First-principles data

With r2SCAN+rVV10, we obtain for CrHf2N4Ti (No. 10) (+1.5% (100) biaxial strain) a magnetic moment of 0.2 μ_B/atom.

Calculations on VAu2Cu (Fmmm) with DFT-PBE yield a magnetic moment of 0.0 μ_B/atom.